Calculated properties

The (001) surface of Ti2Pd3 [Cmcm] (6.9 Å film) was studied in MACE-MPA-0 (machine-learned potential), where its surface energy equals 1.44 J/m2.